DFT results

| Crystal | Space group | System | Functional | Remark | Result |
|---|---|---|---|---|---|
| tetragonal LuOs2Si2 | I4/mmm, no. 139 | - | r²SCAN + spin-orbit coupling | not checked against measurements | ρ₀λ product along a (constant mean free path approximation) 14.1 ×10⁻¹⁶ Ω m²; ρλ along the c axis at constant λ 10.3 ×10⁻¹⁶ Ω m²; ρλ averaged over directions at constant λ 12.6 ×10⁻¹⁶ Ω m² |
| V_O in amorphous In-Ga-Zn-O (In:Ga:Zn = 2:3:1 at. ratio) | - | mean over sites | DFT-r2SCAN | a learned potential made the glass; not checked against measurements | lowest vacancy hopping barrier for a single hop in the +2 charge state 0.65 eV |
| H-transfer step from adsorbed BHCl to the W(110) surface, BHCl* → BCl* + H* | - | - | harmonic transition-state theory on optB88-vdW//rev-vdW-DF2 | the same calculation in rev-vdW-DF2 missed its lab check on barriers | log10 k_fwd (s⁻¹) at 200 °C 11.0; log10 k_fwd (s⁻¹) at 300 °C 11.4; log10 k_fwd (s⁻¹) at 400 °C 11.6; log10 of the backward rate constant in site⁻¹ s⁻¹ at 300 °C and unit coverages 9.1 |
| bare Ir(111) surface | - | reaction SiMe3(NMe2) → C5H14NSi* + H* (by C-H scission; SiMe3(NMe2) = (dimethylamino)trimethylsilane), 1.02 nm² cell | optB88-vdW//r²SCAN+rVV10 | r2SCAN+rVV10 missed its lab check on barriers | energy barrier with respect to the adsorbed state 0.60 eV; TS energy relative to separated reactants -0.57 eV |
| aqueous cleavage of the Si-H bond of Si-H on the dimer of a nine-atom cage cut from Si(100) and capped with H (a cluster model of silicon) by water | - | 3 further explicit waters, in pure water, associative path | PBE0-D3(BJ)/SMD//B3LYP-D4 | this method missed its lab check; in ωB97M-V/SMD it lies below a neighboring minimum, so is no barrier from that side | ΔG(separated reactants → TS1) for Si-O formation with 2 H transfers at 25 °C 107.4 kJ mol⁻¹ |
| α-quartz silicon(IV) oxide | - | niobium-for-silicon substitution, charge -1, spin 1, about C2 symmetry, nucleus: Nb with 4 O at 1.97 to 2.02 Å, part of the defect and with the most spin | DD-PBE0 on HSE06 geometries | not checked against measurements | ⁹³Nb quadrupolar coupling constant (C_Q) -92.6 MHz |
| process PtCl4(g) + e⁻ → PtCl3(g) + Cl⁺(g) + 2e⁻ | - | - | ωB97M-V//ωB97X-D3(BJ) | not checked against measurements | thermodynamic energy threshold E_thr at 0 K 14.60 eV |
| a free-standing (110) film of 4 cation layers cut from anatase (I41/amd) TiO2 | - | bare | r²SCAN on r²SCAN+rVV10 geometries | not checked against measurements | surface energy γ (mean of both faces) 1.17 J m⁻²; unsigned vacuum potential jump ΔV_vac between opposite faces 0.00 eV |
| reaction of surface-bound Ti(CH3)2 with one hydrogen adatom to yield Ti(CH3) and CH4, both adsorbed, on the Si-terminated (210) face of TiSi (b axis shortest, a axis longest) | - | - | harmonic transition-state theory on optB88-vdW//rev-vdW-DF2 | the same calculation in rev-vdW-DF2 missed its lab check on barriers; the saddle is only one stage's, and another may be higher; DFT didn't follow the whole path | log10 of the backward rate constant in site⁻¹ s⁻¹ at 300 °C and unit coverages 9.4 |
| gaseous PHCl2 | - | name: dichlorophosphine | ωB97M-V//ωB97X-D3(BJ) | - | chlorine 3p content of the orbital vacated by vertical electron removal 44 %; phosphorus 3p content of the orbital vacated by vertical electron removal 35 %; phosphorus 3s content of the orbital vacated by vertical electron removal 13 %; hydrogen 1s content of the orbital vacated by vertical electron removal 7 %; rms radius of the hole orbital for vertical ionization 1.8 Å |
| La on Al's site in a stack of amorphous Al2O3 between TaN(001) electrodes with 4.8 more O per nm² | - | 8.6 Å from the electrode's outer plane at interface 2, in the amorphous Al2O3, at a site bonded to 4 O, 8.0×10¹³ per cm² | LAK | one site in one model; the defect moves or rebonds away from this site | q at E_F of the electrode 0.00 e; number of electrons transferred from the defect to the electrode (Bader) 0.03; Bader charge of the La atom 2.16 e |
| AlEt3 adsorbed on amorphous HfO2 with 6.7 OH per nm² | - | coverage 0.84 per nm², intact | RPBE-D3//r²SCAN+rVV10 | not checked against measurements; one small patch, and a learned potential made the glass; counts from the monomer, though the vapour can be largely dimers | adsorption energy (negative if bound) -1.71 eV |